Simulation summary

Compound; Symmetry; Case; Theory; Remark; Result
InPd3; P6_3/mmc, hexagonal; neutral indium on the palladium site, palladium-rich, 24 atoms/cell; rev-vdW-DF2; doubtful: it includes the strain energy of another functional's geometry; defect formation enthalpy ΔHf 0.93 eV
HgAs2; P-3m1, trigonal; (10-11) surface, film 13.9 angstroms in thickness; r2SCAN; doubtful: it includes the strain energy of another functional's geometry; surface energy γ 0.29 J m⁻²
ZnMg2S2Se; Cmc2_1, orthorhombic; (110) surface, film 12.0 angstroms in thickness; r²SCAN+D3(BJ)-ATM+SOC; -; EA 3.15 eV
Ru3RhAl4; P4/mmm; Cd substituting for Al (next to 4 Rh and 4 Ru), 1 in 16; PBEsol; -; mean density of states in a window of roughly ±0.4 eV centred on EF 0.622 states/eV per atom
potassium metatitanate; Cmcm, orthorhombic; -; HSE06; -; "lattice parameter a 10.10 Å; b-axis lattice constant 6.964 Å; c-axis lattice parameter 5.453 Å"
Pb6TeSe3Br4; P1; -; GW (G0W0@r²SCAN); -; theoretical E_gap 1.74 eV
In2AuSc3; P4/mmm, tetragonal; -; r2SCAN; -; "lattice parameter a 3.348 Å; c-axis lattice parameter 11.45 Å"
Zr2Mn2AgLiS8; Imm2, orthorhombic; -; PBEsol+DMFT; not the ground state; "maximum long-time d-shell magnetic moment in the paramagnetic phase 4.093 μB; largest instantaneous d-electron local moment 4.208 μB"